Simulation summary

- clean Mo(110), surface Mo atom (bonded to 10 Mo, and to C, O and Co of the adsorbate; 0.1 Å above the adsorbate-free surface's top heavy atom) beside the adsorbed product of the step Co(C5H5)(CO)* → Co(C5H5)* + CO* (earlier: CoCp(CO)2 dissociates at its bond to CO), adsorbed at a surface density of 0.89 × 10¹⁴ per cm²: r²SCAN ΔSCF on r²SCAN+rVV10 geometries (remark: its lab check passed, but had no case like this; the product may have lower forms) Mo 3d5/2 core-level binding energy (CLBE, Fermi-level reference, aligned to one measured peak) 227.87 eV, Mo 3d5/2 core-level shift with respect to the substrate line -0.02 eV, initial-state contribution to the substrate-referenced molybdenum 3d5/2 binding-energy shift 0.11 eV, Mo 3d5/2 core-level shift from the substrate line (final-state part only) -0.13 eV